First-principles data

We ran AMSET without the carriers' screening of phonons (r2SCAN's bands fitted to HSE06's, with spin-orbit coupling) on SnCaSr in #62 and found that its μ_n at 600 K from AMSET is 62 cm2/V·s, its n-type PF_max at 600 K calculated with AMSET is 14.3 μW/(cm K²), its n-type Seebeck coefficient S (10¹⁹ cm⁻³, 600 K, AMSET) is -288 uV/K, its maximum figure of merit zT under electron doping at 600 K using an assumed lattice thermal conductivity is 0.49, its second-best-axis μ_n at 600 K computed with AMSET is 30 cm2/V·s and its Fröhlich scattering rate for electrons in the pristine material at 600 K is 89.1 per ps. When GaCsS2-mC16 in #15 is calculated with AMSET without the carriers' screening of phonons (r2SCAN's bands fitted to HSE06's, with spin-orbit coupling), the μ_n at 600 K from AMSET is 6 cm2/V·s, the n-type PF_max at 600 K calculated with AMSET is 5.4 μW/(cm K²), the n-type Seebeck coefficient S (10¹⁹ cm⁻³, 600 K, AMSET) is -425 uV/K, the maximum figure of merit zT under electron doping at 600 K using an assumed lattice thermal conductivity is 0.27, the second-best-axis μ_n at 600 K computed with AMSET is 5 cm2/V·s and the Fröhlich scattering rate for electrons in the pristine material at 600 K is 476.1 per ps. When chalcopyrite AlCuSe2 in #122 is calculated with AMSET without the carriers' screening of phonons (r2SCAN's bands fitted to HSE06's, with spin-orbit coupling), the μ_n at 600 K from AMSET is 223 cm2/V·s, the n-type PF_max at 600 K calculated with AMSET is 6.6 μW/(cm K²), the n-type Seebeck coefficient S (10¹⁹ cm⁻³, 600 K, AMSET) is -172 uV/K, the maximum figure of merit zT under electron doping at 600 K using an assumed lattice thermal conductivity is 0.31, the second-best-axis μ_n at 600 K computed with AMSET is 216 cm2/V·s and the Fröhlich scattering rate for electrons in the pristine material at 600 K is 41.1 per ps. We ran AMSET without the carriers' screening of phonons (r2SCAN's bands fitted to HSE06's, with spin-orbit coupling) on SrMg2P2 in P-3m1 and found that its μ_n at 600 K from AMSET is 25 cm2/V·s, its n-type PF_max at 600 K calculated with AMSET is 19.1 μW/(cm K²), its n-type Seebeck coefficient S (10¹⁹ cm⁻³, 600 K, AMSET) is -411 uV/K, its maximum figure of merit zT under electron doping at 600 K using an assumed lattice thermal conductivity is 0.69, its second-best-axis μ_n at 600 K computed with AMSET is 34 cm2/V·s and its Fröhlich scattering rate for electrons in the pristine material at 600 K is 166.4 per ps. When Sc2O2S in P63/mmc is calculated with AMSET without the carriers' screening of phonons (r2SCAN's bands fitted to HSE06's, with spin-orbit coupling), the μ_n at 600 K from AMSET is 13 cm2/V·s, the n-type PF_max at 600 K calculated with AMSET is 5.5 μW/(cm K²), the n-type Seebeck coefficient S (10¹⁹ cm⁻³, 600 K, AMSET) is -365 uV/K, the maximum figure of merit zT under electron doping at 600 K using an assumed lattice thermal conductivity is 0.27, the second-best-axis μ_n at 600 K computed with AMSET is 14 cm2/V·s and the Fröhlich scattering rate for electrons in the pristine material at 600 K is 175.5 per ps. We ran AMSET without the carriers' screening of phonons (r2SCAN's bands fitted to HSE06's, with spin-orbit coupling) on InGeSe in #166 and found that its μ_n at 600 K from AMSET is 786 cm2/V·s, its n-type Seebeck coefficient S (10¹⁹ cm⁻³, 600 K, AMSET) is -110 uV/K, its second-best-axis μ_n at 600 K computed with AMSET is 785 cm2/V·s, its Fröhlich scattering rate for electrons in the pristine material at 600 K is 22.7 per ps, its Fröhlich scattering fraction for electrons in the impurity-free crystal at 600 K is 94 % and its electrical conductivity at an electron concentration of 10¹⁹ cm⁻³ and 600 K (AMSET) is 658 S/cm. We ran AMSET without the carriers' screening of phonons (r2SCAN's bands fitted to HSE06's, with spin-orbit coupling) on TeSe3O in #1 and found that its μ_n at 600 K from AMSET is 2 cm2/V·s, its n-type PF_max at 600 K calculated with AMSET is 3.3 μW/(cm K²), its n-type Seebeck coefficient S (10¹⁹ cm⁻³, 600 K, AMSET) is -484 uV/K, its maximum figure of merit zT under electron doping at 600 K using an assumed lattice thermal conductivity is 0.18, its second-best-axis μ_n at 600 K computed with AMSET is 2 cm2/V·s and its Fröhlich scattering rate for electrons in the pristine material at 600 K is 371.4 per ps. We ran AMSET without the carriers' screening of phonons (r2SCAN's bands fitted to HSE06's, with spin-orbit coupling) on ScCuBaTe3 in #63 and found that its μ_n at 600 K from AMSET is 18 cm2/V·s, its n-type PF_max at 600 K calculated with AMSET is 5.4 μW/(cm K²), its n-type Seebeck coefficient S (10¹⁹ cm⁻³, 600 K, AMSET) is -320 uV/K, its maximum figure of merit zT under electron doping at 600 K using an assumed lattice thermal conductivity is 0.26, its second-best-axis μ_n at 600 K computed with AMSET is 11 cm2/V·s and its Fröhlich scattering rate for electrons in the pristine material at 600 K is 186.5 per ps.